Calculated properties

Task: estimate the DFT-HSE06 result for AgInGa5 (space group #123) ((110)-plane biaxial strain: -1.2%).
Answer: near-Fermi-level density of states (DOS, window half-width ≈ 0.2 eV) 0.255 states/eV per atom, elastic strain energy -0.324 meV per atom and average in-plane stress (tensile positive) -0.203 GPa